Ni3In2Se2 [R-3m], Te on the Se site, 1 in every 8 substituted
functional: SG4
substitution energy: 0.68 eV

Al8As5Sb3 [P1], Sn on the Sb site (site 3 of 3), 1 in every 6 substituted
functional: r2SCAN-L
remark: doubtful: it includes the strain energy of another functional's geometry
substitution energy: 1.32 eV

MnTiVSe4 [P1], Cd on the Ti site, 1 in every 4 substituted
functional: r2SCAN+rVV10
remark: doubtful: it includes the strain energy of another functional's geometry
substitution energy: 3.05 eV

Bi2Ge3O9 [P6_3/m], Re on the Bi site, 1 in every 4 substituted
functional: GGA-PBEsol
substitution energy: 4.19 eV